First-principles data

diamond-cubic Ge, N_Ge–In_Ge pair, at the measured lattice, charge 0, atom: In with 1 N at 2.34 Å and 3 Ge at 2.60 to 2.61 Å, part of the defect by r²SCAN -> net Bader charge on In in the ground state 0.65 e
zinc-blende InP [F-43m], Nb on In's site, charge +2, atom: In with 4 P at 2.54 to 2.66 Å, 4.2 Å from the defect by r²SCAN -> net Bader charge on In in the ground state 0.83 e, In Bader charge variation ΔQ with respect to the perfect lattice 0.01 e
Ag [Fm-3m], In on Ag's site at the coherent twin boundary on (111) by r2SCAN (VASP) -> Bader charge on In at the site closest to the fault plane 0.5 e, minimum In–Ag separation for the site nearest the fault plane 2.927 Å, In off-site displacement (site nearest the fault plane) 0.00 Å, net atomic charge of In from Bader analysis, far from the fault 0.5 e, shortest nearest-neighbour distance d(In–Ag) at a site remote from the fault 2.927 Å, off-site shift Δr(In) at a site remote from the fault 0.00 Å
monoclinic Ga2O3, In_Ga–Ca_Ga pair, charge -1, on the Ga site with 6 O at 1.94 to 2.07 Å, atom: In with 6 O at 2.08 to 2.22 Å, part of the defect by r²SCAN -> net Bader charge on In in the ground state 1.97 e
tetragonal TiTaN2 (titanium tantalum nitride) [No. 141], migration of the In interstitial, chemically ordered alloy by r²SCAN -> Bader charge of In in the lowest-energy configuration 1.66 e, magnetic moment of the indium atom in the minimum-energy configuration 0 μB, ground-state relaxation volume 29.0 Å3, closest In-N contact in the lowest-energy structure 2.20 Å
clean bixbyite In2O3(111) surface, surface In atom (bonded to 4 O, and to F of the adsorbate; 1.0 Å below the adsorbate-free surface's top heavy atom) beside reacted F2 (split into 2 × F (on In)), surface concentration Γ = 0.56 nm⁻² by r2SCAN on r2SCAN+rVV10 geometries (remark: other products may be lower) -> net Bader charge of the indium atom in the ground state 1.92 e, atoms-in-molecules (AIM) charge on In with the core vacancy present and its charge counted 2.32 e
CuAu-I ordered InGaAs2, V_In–S_As pair, alternating In and Ga (001) planes (real alloy largely random), charge state -2 by r²SCAN -> mean Bader charge on 2 In atoms at 4.2 Å from the defect centre 0.68 e, Bader charge of one Ga atom 4.3 Å from the defect center 0.64 e, Bader charge of one Ga atom 4.4 Å from the defect center 0.64 e, Bader charge of one In atom 5.1 Å from the defect center 0.68 e, mean Bader charge on 2 As atoms at 5.1 Å from the defect centre -0.70 e, mean Bader charge on 2 Ga atoms at 5.2 Å from the defect centre 0.64 e
interstitial In in amorphous W39Si23N38, atom relaxed after insertion at the largest voids, unweighted mean over sites by r²SCAN (remark: a learned potential made the glass) -> Bader charge of In at the transition state of the easiest hop 0.77 e, volume assigned to indium by Bader partitioning at the transition state of the lowest-activation-energy hop 16.6 Å3, magnetic moment on In at the transition state for the lowest-energy-barrier hop 0 μB, first-neighbor distance of In at the saddle of the hop with the lowest activation energy 2.15 Å
interstitial In in amorphous La2Si2O7, q = +2, average of the lowest-energy sites of the cells by r²SCAN (remark: a learned potential made the glass) -> Bader charge of In 1.36 e, net spin magnetization 1 μB
clean InAs(110), surface In atom (bonded to 3 As, and to Cl of the adsorbate; 0.3 Å below the adsorbate-free surface's top heavy atom) beside the adsorbed product of the step MoO2Cl2 → MoO2Cl* + Cl*, surface concentration Γ = 0.64 nm⁻² by r2SCAN on r2SCAN+rVV10 geometries (remark: the product may have lower forms) -> net Bader charge of the indium atom in the ground state 0.99 e, atoms-in-molecules (AIM) charge on In with the core vacancy present and its charge counted 1.12 e
interstitial In in amorphous Y2O3, q = +1, average of the lowest-energy sites of the cells by r²SCAN (remark: a learned potential made the glass) -> Bader charge of In 0.66 e, net spin magnetization 0.0 μB